Q: What does harmonic transition-state theory on rev-vdW-DF2 give for the reaction MoO2Cl2* + AlH3* → AlH3Cl* + MoO2Cl* on Mo(110) (remark: this method missed its lab check on barriers; a bond is so stretched that an adsorbate may be little more than its pieces; only an estimate, as no saddle converged)?
A: The log10(k_rev/s⁻¹) at 300 °C, per site at unit coverages is 0.0.

Q: What does PBEsol ΔSCF on r²SCAN+rVV10 geometries give for an S atom (in C6H5S; bonded to C, and to 2 Ru of the surface) of reacted PhSH (split into C6H5S (on O and Ru) and H (on Ru)) on Ru(0001) with a quarter monolayer of atomic oxygen adsorbed at hcp hollows in a (2×2) arrangement (coverage 0.99 per nm²) (remark: its lab check passed, but had no case like this; other products may be lower)?
A: The S 2p3/2 BE (vs. EF, one-point calibration to experiment) is 162.31 eV.